Relaxed structures from a DFT study of these cases:
- a 2-atom Zn cluster on monolayer MoTe2
- a single Zn adatom on monolayer MoTe2
- a 3-atom Zn cluster on monolayer MoTe2
- a 4-atom Zn cluster on monolayer MoTe2
- a 5-atom Zn cluster on monolayer MoTe2
- a 6-atom Zn cluster on monolayer MoTe2

They can include metastable forms and reference structures, such as a clean host or a free molecule. Learned potentials proposed many of the starting structures, and made any amorphous part.

A slab (Mo16Te32Zn), relaxed in r2SCAN+rVV10:
49
Lattice="14.1584 0 0 7.0792 12.2615 0 0 0 22.1" pbc="T T F"
Te 1.77 1.022 1.998
Te 5.309 1.024 1.998
Te 8.849 1.024 1.998
Te 12.389 1.022 1.998
Te 3.539 4.087 1.997
Te 7.079 4.095 2.01
Te 10.62 4.087 1.996
Te 14.159 4.088 1.998
Te 5.317 7.149 2.01
Te 8.842 7.149 2.01
Te 12.387 7.152 1.998
Te 15.93 7.152 1.998
Te 7.079 10.219 1.996
Te 10.617 10.217 1.998
Te 14.158 10.218 2.001
Te 17.7 10.217 1.998
Mo 0 0 3.792
Mo 3.541 -0.001 3.791
Mo 7.079 0.003 3.793
Mo 10.618 -0.001 3.791
Mo 1.77 3.066 3.791
Mo 5.304 3.065 3.793
Mo 8.855 3.065 3.793
Mo 12.389 3.066 3.792
Mo 3.537 6.126 3.793
Mo 7.079 6.131 3.818
Mo 10.622 6.126 3.793
Mo 14.159 6.132 3.791
Mo 5.312 9.201 3.793
Mo 8.847 9.201 3.793
Mo 12.386 9.195 3.793
Mo 15.931 9.195 3.793
Te 1.769 1.022 5.585
Te 5.308 1.021 5.587
Te 8.851 1.021 5.587
Te 12.389 1.022 5.585
Te 3.535 4.085 5.591
Te 7.079 4.073 5.594
Te 10.623 4.085 5.591
Te 14.158 4.087 5.585
Te 5.297 7.16 5.594
Te 8.861 7.16 5.594
Te 12.39 7.152 5.587
Te 15.927 7.152 5.587
Te 7.079 10.223 5.591
Te 10.619 10.22 5.587
Te 14.158 10.218 5.584
Te 17.698 10.22 5.587
Zn 7.078 6.13 8.398

A slab (Mo16Te32Zn), relaxed in r2SCAN+rVV10:
49
Lattice="14.1584 0 0 7.0792 12.2615 0 0 0 22.1" pbc="T T F"
Te 1.77 1.024 1.998
Te 5.31 1.022 1.996
Te 8.849 1.022 1.996
Te 12.389 1.024 1.998
Te 3.54 4.087 1.997
Te 7.079 4.087 1.996
Te 10.618 4.087 1.997
Te 14.158 4.097 2.012
Te 12.397 7.148 2.012
Te 15.92 7.148 2.012
Te 5.308 7.152 1.998
Te 8.851 7.152 1.998
Te 7.079 10.218 1.998
Te 10.62 10.217 1.998
Te 14.158 10.219 1.997
Te 17.696 10.217 1.998
Mo 0 0.001 3.792
Mo 3.54 0 3.79
Mo 7.079 0.001 3.791
Mo 10.618 0 3.79
Mo 1.777 3.066 3.793
Mo 5.311 3.065 3.791
Mo 8.848 3.065 3.791
Mo 12.382 3.066 3.793
Mo 3.543 6.125 3.793
Mo 7.079 6.13 3.79
Mo 10.616 6.125 3.793
Mo 14.159 6.131 3.823
Mo 5.308 9.196 3.792
Mo 8.85 9.196 3.792
Mo 12.392 9.201 3.793
Mo 15.924 9.202 3.793
Te 1.772 1.02 5.586
Te 5.31 1.022 5.585
Te 8.848 1.022 5.585
Te 12.387 1.02 5.586
Te 3.545 4.084 5.592
Te 7.079 4.086 5.585
Te 10.613 4.084 5.592
Te 14.158 4.071 5.596
Te 5.312 7.152 5.586
Te 8.847 7.152 5.586
Te 12.375 7.161 5.596
Te 15.942 7.161 5.596
Te 7.079 10.218 5.586
Te 10.618 10.22 5.586
Te 14.158 10.224 5.592
Te 17.699 10.22 5.586
Zn 14.16 6.13 8.3

A slab (Mo16Te32Zn), relaxed in PBEsol:
49
Lattice="13.9651 0 0 6.9826 12.0942 0 0 0 21.7983" pbc="T T F"
Te 1.746 1.008 1.934
Te 5.237 1.01 1.936
Te 8.728 1.01 1.936
Te 12.219 1.008 1.934
Te 3.492 4.032 1.936
Te 10.474 4.032 1.936
Te 13.965 4.032 1.934
Te 12.217 7.054 1.936
Te 15.713 7.054 1.936
Te 6.983 10.078 1.936
Te 10.472 10.077 1.936
Te 13.965 10.079 1.939
Te 17.458 10.077 1.936
Te 6.983 4.042 1.952
Te 5.246 7.05 1.952
Te 8.72 7.05 1.952
Mo 0 0.001 3.738
Mo 3.492 0 3.738
Mo 6.982 0.003 3.74
Mo 10.473 0 3.738
Mo 1.745 3.023 3.738
Mo 5.231 3.023 3.742
Mo 8.735 3.023 3.742
Mo 12.22 3.023 3.738
Mo 3.488 6.042 3.742
Mo 10.477 6.042 3.742
Mo 13.965 6.048 3.738
Mo 5.24 9.076 3.742
Mo 8.725 9.076 3.742
Mo 12.217 9.069 3.74
Mo 15.713 9.069 3.74
Mo 6.982 6.047 3.773
Te 1.745 1.008 5.541
Te 5.235 1.006 5.544
Te 8.73 1.006 5.544
Te 12.22 1.008 5.541
Te 3.485 4.028 5.548
Te 10.48 4.028 5.548
Te 13.965 4.031 5.541
Te 12.222 7.055 5.544
Te 15.708 7.055 5.544
Te 6.982 10.086 5.548
Te 10.475 10.081 5.544
Te 13.965 10.079 5.541
Te 17.455 10.081 5.544
Te 6.983 4.014 5.555
Te 5.222 7.064 5.555
Te 8.743 7.064 5.555
Zn 6.982 6.047 8.204

A slab (Mo16Te32Zn), relaxed in rev-vdW-DF2:
49
Lattice="14.1524 0 0 7.0762 12.2564 0 0 0 22.0907" pbc="T T F"
Te 1.769 1.021 1.98
Te 5.307 1.023 1.981
Te 8.845 1.023 1.981
Te 12.383 1.021 1.98
Te 3.538 4.085 1.98
Te 7.076 4.093 1.993
Te 10.615 4.085 1.98
Te 14.152 4.086 1.98
Te 5.314 7.146 1.993
Te 8.839 7.146 1.993
Te 12.382 7.149 1.981
Te 15.923 7.149 1.981
Te 7.076 10.214 1.98
Te 10.613 10.213 1.981
Te 14.152 10.214 1.984
Te 17.692 10.213 1.981
Mo 0 0 3.79
Mo 3.539 0 3.79
Mo 7.076 0.003 3.791
Mo 10.614 0 3.79
Mo 1.769 3.064 3.79
Mo 5.301 3.063 3.791
Mo 8.851 3.064 3.791
Mo 12.383 3.064 3.79
Mo 3.535 6.124 3.791
Mo 7.076 6.128 3.816
Mo 10.618 6.123 3.791
Mo 14.152 6.129 3.79
Mo 5.309 9.197 3.791
Mo 8.843 9.197 3.791
Mo 12.381 9.191 3.791
Mo 15.924 9.191 3.791
Te 1.769 1.022 5.599
Te 5.306 1.02 5.601
Te 8.847 1.02 5.601
Te 12.384 1.022 5.599
Te 3.534 4.083 5.605
Te 7.076 4.071 5.607
Te 10.619 4.083 5.605
Te 14.152 4.085 5.599
Te 12.385 7.149 5.601
Te 15.92 7.149 5.601
Te 5.295 7.157 5.607
Te 8.857 7.157 5.607
Te 7.076 10.219 5.605
Te 10.615 10.215 5.601
Te 14.152 10.214 5.599
Te 17.69 10.215 5.601
Zn 7.076 6.128 8.512

A slab (Mo16Te32Zn2), relaxed in r2SCAN+rVV10:
50
Lattice="14.1584 0 0 7.0792 12.2615 0 0 0 22.1" pbc="T T F"
Te 1.766 1.026 1.991
Te 5.314 1.026 1.992
Te 8.849 1.02 2.008
Te 12.389 1.021 2.008
Te 3.54 4.088 1.999
Te 7.08 4.086 2
Te 10.619 4.09 2.009
Te 14.159 4.086 2
Te 8.85 7.148 1.996
Te 12.387 7.149 1.996
Te 5.309 7.154 2.003
Te 15.928 7.155 2.003
Te 7.075 10.218 1.998
Te 10.619 10.218 2.006
Te 14.161 10.218 1.999
Te 17.697 10.219 2.004
Mo 3.539 0.023 3.78
Mo 1.77 3.064 3.791
Mo 5.309 3.065 3.791
Mo 8.846 3.066 3.798
Mo 12.392 3.067 3.798
Mo 3.54 6.131 3.794
Mo 7.082 6.129 3.792
Mo 10.619 6.139 3.801
Mo 14.155 6.128 3.79
Mo 8.833 9.185 3.789
Mo 12.403 9.184 3.791
Mo 15.928 9.199 3.799
Mo 19.467 9.199 3.797
Mo 7.086 12.258 3.795
Mo 14.152 12.257 3.795
Mo 17.698 12.259 3.8
Te 10.617 10.22 5.549
Te 1.777 1.022 5.59
Te 5.304 1.022 5.591
Te 8.845 1.02 5.589
Te 12.393 1.021 5.589
Te 3.54 4.088 5.587
Te 7.076 4.088 5.588
Te 10.619 4.089 5.591
Te 14.163 4.088 5.588
Te 5.311 7.151 5.586
Te 8.844 7.152 5.595
Te 12.394 7.151 5.595
Te 15.927 7.151 5.586
Te 7.078 10.217 5.595
Te 14.158 10.217 5.597
Te 17.698 10.217 5.594
Zn 10.652 11.716 8.377
Zn 10.881 8.994 8.514

A slab (Mo16Te32Zn2), relaxed in r2SCAN+rVV10:
50
Lattice="14.1584 0 0 7.0792 12.2615 0 0 0 22.1" pbc="T T F"
Te 1.771 1.022 1.99
Te 5.315 1.025 2.005
Te 8.858 1.019 2.015
Te 12.38 1.019 1.993
Te 3.542 4.086 1.992
Te 7.082 4.096 2.015
Te 10.615 4.085 1.997
Te 14.155 4.082 1.992
Te 8.842 7.147 1.993
Te 5.313 7.159 2.012
Te 12.383 7.153 1.992
Te 15.929 7.153 1.992
Te 7.075 10.216 2.016
Te 10.62 10.219 1.99
Te 14.159 10.221 1.992
Te 17.706 10.218 2.012
Mo 3.537 -0.001 3.789
Mo 14.154 0.022 3.786
Mo 1.772 3.065 3.786
Mo 5.305 3.07 3.798
Mo 8.852 3.067 3.803
Mo 12.384 3.062 3.786
Mo 3.535 6.122 3.787
Mo 7.083 6.141 3.812
Mo 10.614 6.128 3.785
Mo 14.155 6.129 3.781
Mo 8.866 9.181 3.786
Mo 12.389 9.199 3.786
Mo 15.919 9.197 3.787
Mo 19.461 9.192 3.82
Mo 14.161 12.256 3.798
Mo 17.709 12.259 3.812
Te 1.773 1.027 5.585
Te 5.308 1.021 5.586
Te 8.849 1.022 5.596
Te 12.399 1.028 5.601
Te 3.532 4.085 5.59
Te 7.079 4.087 5.596
Te 10.626 4.091 5.589
Te 14.157 4.088 5.577
Te 5.295 7.139 5.599
Te 15.919 7.147 5.578
Te 8.86 7.159 5.601
Te 12.388 7.152 5.576
Te 7.104 10.232 5.57
Te 10.625 10.218 5.585
Te 14.153 10.212 5.59
Te 17.679 10.212 5.599
Zn 6.794 8.518 8.255
Zn 19.623 10.822 8.255

A slab (Mo16Te32Zn2), relaxed in r2SCAN+rVV10:
50
Lattice="14.1584 0 0 7.0792 12.2615 0 0 0 22.1" pbc="T T F"
Te 1.771 1.024 2.002
Te 5.311 1.023 2.002
Te 8.848 1.021 1.998
Te 12.387 1.02 1.998
Te 3.54 4.091 2.001
Te 7.079 4.086 1.998
Te 10.618 4.087 1.997
Te 14.158 4.084 1.995
Te 5.31 7.15 2.001
Te 8.847 7.152 1.998
Te 12.387 7.154 1.995
Te 15.931 7.154 2.011
Te 7.08 10.218 1.999
Te 10.621 10.218 2.002
Te 14.161 10.217 2
Te 17.696 10.219 2
Mo 3.541 0.001 3.796
Mo 7.082 0 3.794
Mo 10.616 0.003 3.794
Mo 14.157 0.001 3.793
Mo 5.311 3.068 3.794
Mo 8.849 3.065 3.792
Mo 12.389 3.064 3.791
Mo 15.927 3.071 3.794
Mo 3.55 6.127 3.801
Mo 7.081 6.126 3.793
Mo 10.618 6.132 3.791
Mo 14.145 6.123 3.788
Mo 5.307 9.195 3.788
Mo 8.849 9.194 3.793
Mo 12.392 9.193 3.794
Mo 15.929 9.208 3.799
Te 1.77 1.024 5.588
Te 5.311 1.023 5.588
Te 8.849 1.026 5.591
Te 12.388 1.023 5.587
Te 3.541 4.088 5.596
Te 7.083 4.085 5.591
Te 10.618 4.087 5.585
Te 14.153 4.083 5.59
Te 12.383 7.15 5.59
Te 15.915 7.145 5.58
Te 5.316 7.155 5.594
Te 8.85 7.151 5.587
Te 7.079 10.218 5.584
Te 10.621 10.216 5.588
Te 14.16 10.219 5.595
Te 17.703 10.222 5.593
Zn 17.593 6.543 8.292
Zn 16.232 8.912 8.306

A slab (Mo16Te32Zn2), relaxed in r2SCAN+rVV10:
50
Lattice="14.1584 0 0 7.0792 12.2615 0 0 0 22.1" pbc="T T F"
Te 1.77 1.017 2.012
Te 5.306 1.019 2.001
Te 8.849 1.02 2.003
Te 12.39 1.019 2.001
Te 3.543 4.089 1.994
Te 7.078 4.085 2.003
Te 10.62 4.085 2.002
Te 14.155 4.089 1.993
Te 5.31 7.155 1.997
Te 8.849 7.154 1.999
Te 12.39 7.154 1.997
Te 15.928 7.153 1.998
Te 7.078 10.219 2
Te 10.62 10.219 2
Te 14.159 10.219 1.999
Te 17.698 10.22 1.999
Mo 5.304 3.063 3.794
Mo 8.849 3.063 3.796
Mo 12.394 3.065 3.794
Mo 15.928 3.084 3.786
Mo 3.542 6.131 3.79
Mo 7.077 6.131 3.793
Mo 10.622 6.131 3.792
Mo 14.157 6.13 3.791
Mo 8.849 9.2 3.788
Mo 12.393 9.196 3.792
Mo 15.929 9.197 3.792
Mo 19.464 9.197 3.793
Mo 10.63 12.253 3.801
Mo 14.156 12.259 3.795
Mo 17.699 12.259 3.795
Mo 21.227 12.253 3.8
Te 1.769 1.04 5.579
Te 5.309 1.02 5.598
Te 8.848 1.02 5.588
Te 12.389 1.021 5.596
Te 3.539 4.094 5.589
Te 7.077 4.086 5.588
Te 10.62 4.087 5.588
Te 14.158 4.093 5.59
Te 5.308 7.153 5.587
Te 8.85 7.151 5.583
Te 12.39 7.152 5.587
Te 15.928 7.153 5.584
Te 7.077 10.213 5.595
Te 10.622 10.212 5.594
Te 14.162 10.215 5.59
Te 17.695 10.215 5.591
Zn 7.499 12.124 8.272
Zn 10.2 12.128 8.267

A slab (Mo16Te32Zn2), relaxed in r2SCAN+rVV10:
50
Lattice="14.1584 0 0 7.0792 12.2615 0 0 0 22.1" pbc="T T F"
Te 1.766 1.017 1.983
Te 5.31 1.022 1.981
Te 8.854 1.017 1.982
Te 12.389 1.036 2.015
Te 3.54 4.094 1.984
Te 7.077 4.094 1.983
Te 10.629 4.093 2.018
Te 14.148 4.094 2.018
Te 8.862 7.146 2.016
Te 12.389 7.14 2.018
Te 15.916 7.145 2.014
Te 5.31 7.154 2.005
Te 7.078 10.217 2.005
Te 10.612 10.218 1.982
Te 14.165 10.216 1.984
Te 17.7 10.218 2.005
Mo 0.005 0.002 3.796
Mo 3.539 0 3.775
Mo 7.081 -0.001 3.776
Mo 10.615 0.003 3.796
Mo 1.783 3.055 3.771
Mo 5.31 3.067 3.777
Mo 8.833 3.056 3.771
Mo 12.389 3.07 3.827
Mo 3.539 6.127 3.795
Mo 7.08 6.126 3.796
Mo 10.623 6.129 3.828
Mo 14.154 6.129 3.828
Mo 5.31 9.196 3.799
Mo 8.853 9.199 3.796
Mo 12.386 9.213 3.77
Mo 15.925 9.197 3.795
Te 1.783 1.02 5.582
Te 5.31 1.022 5.567
Te 8.837 1.022 5.581
Te 12.389 1.009 5.6
Te 3.544 4.076 5.578
Te 7.074 4.076 5.581
Te 10.591 4.071 5.602
Te 14.187 4.071 5.604
Te 5.309 7.149 5.589
Te 8.839 7.16 5.6
Te 12.389 7.186 5.604
Te 15.939 7.159 5.601
Te 7.082 10.22 5.59
Te 10.624 10.231 5.582
Te 14.151 10.227 5.578
Te 17.695 10.22 5.589
Zn 12.369 5.104 7.88
Zn 11.96 4.721 10.513

A slab (Mo16Te32Zn2), relaxed in PBEsol:
50
Lattice="13.9651 0 0 6.9826 12.0942 0 0 0 21.7983" pbc="T T F"
Te 1.748 1.011 1.942
Te 5.239 1.009 1.945
Te 8.726 1.007 1.938
Te 12.217 1.005 1.935
Te 3.493 4.036 1.941
Te 6.981 4.03 1.938
Te 10.473 4.031 1.933
Te 13.966 4.027 1.931
Te 5.237 7.053 1.94
Te 8.725 7.055 1.935
Te 12.216 7.058 1.931
Te 6.983 10.079 1.938
Te 10.478 10.079 1.942
Te 13.969 10.078 1.94
Te 17.454 10.079 1.94
Te 15.714 7.057 1.954
Mo 3.493 0.001 3.745
Mo 10.471 0.003 3.741
Mo 13.964 0.002 3.74
Mo 5.238 3.028 3.745
Mo 8.729 3.024 3.739
Mo 12.219 3.021 3.736
Mo 15.71 3.03 3.743
Mo 6.984 6.043 3.741
Mo 10.472 6.048 3.736
Mo 13.946 6.036 3.733
Mo 8.729 9.068 3.74
Mo 12.225 9.067 3.743
Mo 15.713 9.085 3.75
Mo 19.2 9.069 3.736
Mo 13.969 12.092 3.745
Mo 3.505 6.042 3.751
Te 1.745 1.011 5.545
Te 5.239 1.009 5.546
Te 8.729 1.014 5.548
Te 12.219 1.01 5.543
Te 6.989 4.029 5.548
Te 10.475 4.032 5.539
Te 13.957 4.026 5.545
Te 15.692 7.044 5.533
Te 8.73 7.053 5.543
Te 12.211 7.051 5.545
Te 6.984 10.079 5.539
Te 10.476 10.076 5.545
Te 3.492 4.035 5.56
Te 5.244 7.058 5.553
Te 13.969 10.076 5.56
Te 17.462 10.083 5.553
Zn 17.371 6.446 8.112
Zn 16.023 8.788 8.113

A slab (Mo16Te32Zn2), relaxed in rev-vdW-DF2:
50
Lattice="14.1524 0 0 7.0762 12.2564 0 0 0 22.0907" pbc="T T F"
Te 1.77 1.023 1.984
Te 5.308 1.022 1.983
Te 8.845 1.021 1.981
Te 12.382 1.021 1.981
Te 3.538 4.089 1.984
Te 7.076 4.085 1.981
Te 10.615 4.086 1.982
Te 14.152 4.084 1.979
Te 5.306 7.147 1.984
Te 8.844 7.149 1.981
Te 12.382 7.15 1.979
Te 15.925 7.151 1.995
Te 7.076 10.214 1.982
Te 10.616 10.213 1.984
Te 14.155 10.212 1.984
Te 17.688 10.214 1.983
Mo 3.539 0.001 3.793
Mo 7.078 0 3.791
Mo 10.613 0.003 3.791
Mo 14.151 0.001 3.792
Mo 5.309 3.066 3.791
Mo 8.845 3.064 3.79
Mo 12.385 3.063 3.791
Mo 15.92 3.068 3.792
Mo 3.548 6.124 3.8
Mo 7.078 6.125 3.791
Mo 10.614 6.13 3.791
Mo 14.141 6.122 3.789
Mo 8.845 9.191 3.792
Mo 12.386 9.189 3.792
Mo 15.923 9.203 3.799
Mo 19.457 9.191 3.786
Te 1.769 1.023 5.601
Te 5.309 1.022 5.601
Te 8.845 1.024 5.604
Te 12.383 1.022 5.602
Te 3.54 4.083 5.607
Te 7.079 4.084 5.604
Te 10.614 4.085 5.599
Te 14.149 4.083 5.605
Te 8.845 7.149 5.602
Te 12.379 7.148 5.605
Te 15.912 7.144 5.598
Te 5.313 7.152 5.606
Te 7.076 10.214 5.598
Te 10.616 10.213 5.601
Te 14.151 10.216 5.607
Te 17.696 10.218 5.606
Zn 17.602 6.462 8.499
Zn 16.172 8.945 8.51

A slab (Mo16Te32Zn2), relaxed in PBEsol:
50
Lattice="13.9651 0 0 6.9826 12.0942 0 0 0 21.7983" pbc="T T F"
Te 1.742 1.003 1.922
Te 5.238 1.008 1.921
Te 8.733 1.003 1.922
Te 3.492 4.038 1.924
Te 6.981 4.038 1.922
Te 5.238 7.056 1.944
Te 6.982 10.078 1.944
Te 10.467 10.078 1.922
Te 13.971 10.076 1.923
Te 17.458 10.078 1.944
Te 12.22 1.022 1.954
Te 10.484 4.037 1.957
Te 13.955 4.038 1.957
Te 8.741 7.048 1.955
Te 12.22 7.043 1.957
Te 15.699 7.048 1.953
Mo 0.004 0.002 3.744
Mo 3.491 0 3.723
Mo 6.984 -0.001 3.725
Mo 10.47 0.003 3.744
Mo 1.758 3.014 3.72
Mo 5.237 3.025 3.725
Mo 8.712 3.014 3.72
Mo 3.491 6.043 3.744
Mo 6.984 6.042 3.745
Mo 5.237 9.071 3.747
Mo 8.732 9.074 3.744
Mo 12.217 9.087 3.719
Mo 15.707 9.072 3.743
Mo 12.22 3.028 3.775
Mo 10.479 6.045 3.776
Mo 13.961 6.045 3.775
Te 1.758 1.006 5.539
Te 5.237 1.008 5.524
Te 8.716 1.008 5.538
Te 3.496 4.021 5.536
Te 6.977 4.02 5.538
Te 5.237 7.051 5.547
Te 6.986 10.08 5.547
Te 10.479 10.091 5.539
Te 13.958 10.088 5.535
Te 17.453 10.08 5.546
Te 12.22 0.996 5.557
Te 10.447 4.015 5.559
Te 13.993 4.016 5.562
Te 8.718 7.062 5.558
Te 12.22 7.088 5.561
Te 15.722 7.061 5.558
Zn 12.2 5.034 7.806
Zn 11.797 4.657 10.403

A slab (Mo16Te32Zn2), relaxed in rev-vdW-DF2:
50
Lattice="14.1524 0 0 7.0762 12.2564 0 0 0 22.0907" pbc="T T F"
Te 1.768 1.022 1.977
Te 5.308 1.025 1.979
Te 8.849 1.017 1.978
Te 12.38 1.026 1.988
Te 3.541 4.089 1.98
Te 7.076 4.086 1.978
Te 10.617 4.084 1.991
Te 14.149 4.085 1.991
Te 5.305 7.149 1.988
Te 8.843 7.15 1.979
Te 12.389 7.149 1.98
Te 15.917 7.146 1.992
Te 7.072 10.213 1.982
Te 10.615 10.214 1.976
Te 14.157 10.211 1.978
Te 17.69 10.214 1.99
Mo 0.001 0.001 3.789
Mo 3.536 -0.001 3.785
Mo 10.613 0.003 3.8
Mo 1.777 3.063 3.787
Mo 5.309 3.068 3.79
Mo 8.836 3.055 3.789
Mo 12.386 3.062 3.807
Mo 3.537 6.125 3.798
Mo 7.078 6.126 3.793
Mo 10.616 6.141 3.786
Mo 14.148 6.126 3.804
Mo 5.307 9.192 3.797
Mo 8.847 9.194 3.788
Mo 12.385 9.196 3.784
Mo 15.919 9.192 3.797
Mo 14.153 12.253 3.785
Te 1.773 1.019 5.598
Te 5.307 1.02 5.594
Te 8.837 1.019 5.604
Te 12.389 1.013 5.61
Te 3.542 4.081 5.604
Te 7.076 4.084 5.605
Te 10.601 4.095 5.587
Te 14.166 4.079 5.607
Te 5.308 7.148 5.604
Te 15.92 7.149 5.611
Te 8.845 7.155 5.601
Te 12.377 7.158 5.604
Te 7.08 10.215 5.601
Te 10.616 10.216 5.597
Te 14.149 10.217 5.602
Te 17.69 10.212 5.609
Zn 12.247 4.777 8.511
Zn 10.694 2.287 8.695

A slab (Mo16Te32Zn3), relaxed in r2SCAN+rVV10:
51
Lattice="14.1584 0 0 7.0792 12.2615 0 0 0 22.1" pbc="T T F"
Te 1.775 1.024 1.993
Te 5.306 1.02 2.013
Te 8.854 1.02 2.015
Te 12.383 1.024 1.994
Te 3.542 4.086 1.995
Te 7.08 4.092 2.015
Te 10.617 4.086 1.996
Te 14.158 4.084 1.996
Te 5.31 7.146 1.993
Te 8.848 7.147 1.994
Te 12.386 7.153 1.996
Te 15.93 7.154 1.994
Te 7.081 10.218 2.02
Te 10.623 10.222 1.993
Te 14.158 10.221 1.995
Te 17.693 10.222 1.993
Mo 14.158 0.033 3.79
Mo 1.775 3.065 3.788
Mo 5.304 3.069 3.8
Mo 8.856 3.07 3.802
Mo 12.382 3.065 3.79
Mo 3.541 6.127 3.788
Mo 7.079 6.145 3.804
Mo 10.615 6.125 3.79
Mo 14.159 6.131 3.785
Mo 8.878 9.18 3.791
Mo 12.39 9.2 3.788
Mo 15.925 9.199 3.788
Mo 19.439 9.18 3.788
Mo 10.608 12.255 3.803
Mo 14.158 12.255 3.8
Mo 17.71 12.254 3.804
Te 7.078 10.218 5.545
Te 1.766 1.03 5.596
Te 5.307 1.02 5.592
Te 8.852 1.02 5.593
Te 12.394 1.028 5.599
Te 3.535 4.09 5.591
Te 7.079 4.091 5.593
Te 10.624 4.09 5.595
Te 14.159 4.091 5.58
Te 5.3 7.154 5.596
Te 8.857 7.154 5.599
Te 12.392 7.151 5.58
Te 15.926 7.151 5.581
Te 10.624 10.211 5.597
Te 14.158 10.212 5.591
Te 17.694 10.209 5.596
Zn 7.084 8.718 8.263
Zn 8.379 10.972 8.27
Zn 19.937 10.966 8.263

A slab (Mo16Te32Zn3), relaxed in r2SCAN+rVV10:
51
Lattice="14.1584 0 0 7.0792 12.2615 0 0 0 22.1" pbc="T T F"
Te 1.774 1.02 2.015
Te 5.302 1.024 1.995
Te 8.854 1.019 1.993
Te 12.385 1.021 2.013
Te 3.536 4.089 2
Te 7.077 4.082 1.999
Te 10.62 4.082 1.998
Te 14.161 4.092 2.015
Te 12.39 7.146 1.994
Te 15.925 7.149 1.994
Te 5.305 7.153 1.999
Te 8.851 7.153 1.996
Te 7.081 10.222 1.998
Te 10.618 10.222 1.991
Te 14.159 10.218 2.014
Te 17.703 10.224 1.994
Mo 7.078 0.029 3.786
Mo 1.776 3.069 3.804
Mo 5.302 3.066 3.791
Mo 8.851 3.06 3.788
Mo 12.385 3.069 3.802
Mo 7.079 6.131 3.785
Mo 10.619 6.126 3.787
Mo 14.159 6.144 3.803
Mo 17.691 6.131 3.792
Mo 5.313 9.199 3.787
Mo 8.851 9.2 3.788
Mo 12.364 9.18 3.786
Mo 15.955 9.183 3.787
Mo 7.079 12.257 3.802
Mo 10.629 12.253 3.803
Mo 17.688 12.257 3.804
Te 1.773 1.019 5.594
Te 5.316 1.024 5.594
Te 8.841 1.026 5.597
Te 12.386 1.021 5.593
Te 3.544 4.094 5.593
Te 7.08 4.09 5.579
Te 10.611 4.088 5.589
Te 14.159 4.093 5.594
Te 5.313 7.15 5.58
Te 8.846 7.152 5.579
Te 12.38 7.154 5.592
Te 15.934 7.16 5.599
Te 7.082 10.211 5.588
Te 10.618 10.207 5.597
Te 14.158 10.217 5.552
Te 17.702 10.211 5.593
Zn 13.548 8.862 8.272
Zn 15.643 10.367 8.269
Zn 13.291 11.43 8.263

A slab (Mo16Te32Zn3), relaxed in r2SCAN+rVV10:
51
Lattice="14.1584 0 0 7.0792 12.2615 0 0 0 22.1" pbc="T T F"
Te 1.769 1.026 2.013
Te 5.305 1.019 1.994
Te 8.849 1.02 1.994
Te 12.392 1.02 1.996
Te 3.538 4.082 1.994
Te 7.078 4.088 1.994
Te 10.621 4.089 1.995
Te 14.159 4.083 1.998
Te 5.313 7.156 1.993
Te 8.85 7.156 1.995
Te 12.385 7.155 1.998
Te 15.928 7.152 2.021
Te 7.076 10.217 2.011
Te 10.622 10.216 2.013
Te 14.153 10.218 1.995
Te 17.702 10.219 1.994
Mo 3.544 0.003 3.8
Mo 7.076 0.001 3.787
Mo 10.623 0 3.788
Mo 14.153 0.002 3.8
Mo 5.309 3.062 3.787
Mo 8.849 3.065 3.784
Mo 12.388 3.061 3.788
Mo 15.929 3.077 3.805
Mo 3.566 6.116 3.792
Mo 7.082 6.135 3.788
Mo 10.615 6.133 3.788
Mo 14.134 6.117 3.796
Mo 8.848 9.191 3.8
Mo 12.398 9.191 3.805
Mo 15.928 9.226 3.792
Mo 19.459 9.191 3.801
Te 1.77 1.024 5.593
Te 5.314 1.025 5.589
Te 8.849 1.025 5.58
Te 12.383 1.024 5.591
Te 3.55 4.085 5.595
Te 7.082 4.086 5.58
Te 10.614 4.085 5.58
Te 14.15 4.086 5.599
Te 5.315 7.147 5.595
Te 8.848 7.147 5.591
Te 12.384 7.146 5.599
Te 15.932 7.154 5.554
Te 7.076 10.216 5.593
Te 10.62 10.217 5.593
Te 14.162 10.227 5.596
Te 17.695 10.225 5.595
Zn 15.873 5.623 8.261
Zn 14.582 7.885 8.257
Zn 17.191 7.875 8.345

A slab (Mo16Te32Zn3), relaxed in r2SCAN+rVV10:
51
Lattice="14.1584 0 0 7.0792 12.2615 0 0 0 22.1" pbc="T T F"
Te 1.77 1.017 1.994
Te 5.31 1.017 1.994
Te 8.848 1.022 1.998
Te 12.39 1.022 1.998
Te 3.54 4.087 2.012
Te 7.083 4.089 1.994
Te 10.619 4.089 1.999
Te 14.155 4.089 1.994
Te 5.313 7.155 1.994
Te 8.847 7.151 2.008
Te 12.391 7.151 2.008
Te 15.924 7.155 1.994
Te 7.081 10.217 1.999
Te 10.618 10.22 2.008
Te 14.157 10.217 1.999
Te 17.698 10.217 1.997
Mo 0 -0.001 3.792
Mo 3.54 0.01 3.797
Mo 7.079 -0.001 3.792
Mo 10.619 0 3.79
Mo 5.332 3.053 3.788
Mo 8.85 3.066 3.792
Mo 12.388 3.066 3.792
Mo 15.906 3.053 3.788
Mo 7.07 6.125 3.797
Mo 10.619 6.127 3.799
Mo 14.167 6.126 3.797
Mo 17.698 6.157 3.788
Mo 5.31 9.197 3.792
Mo 8.846 9.198 3.799
Mo 12.392 9.198 3.799
Mo 15.928 9.197 3.792
Te 1.764 1.025 5.595
Te 5.316 1.024 5.595
Te 8.852 1.02 5.588
Te 12.386 1.02 5.588
Te 3.54 4.087 5.56
Te 7.08 4.08 5.595
Te 10.619 4.084 5.591
Te 14.158 4.08 5.595
Te 5.303 7.157 5.595
Te 8.845 7.15 5.591
Te 12.392 7.15 5.59
Te 15.934 7.157 5.594
Te 7.076 10.22 5.59
Te 10.619 10.222 5.591
Te 14.161 10.22 5.59
Te 17.698 10.221 5.588
Zn 2.234 3.334 8.306
Zn 4.848 3.334 8.301
Zn 3.542 5.597 8.301
